Computed values

Compound; System; Functional; Remark; Binding energy before reaction (negative if bound) [eV]; Energy of reaction between isolated reactants and isolated products [eV]; Overall reaction energy at the best site found, separated reactants to separated products [eV]; Reaction energy to the adsorbed product state, referenced to the separated reactants, before desorption [eV]; Desorption energy of the gas-phase product [eV]
GaN(10-10), with one NH2 on each top Ga and one H on each top N; reaction N-H* + Ga(NMe2)3 → N-Ga(NMe2)2* + HNMe2 (first ligand exchange), 0.99 nm² cell; RPBE//r2SCAN+rVV10; not checked against measurements; 0.62; 1.21; -0.14; 1.13; 0.08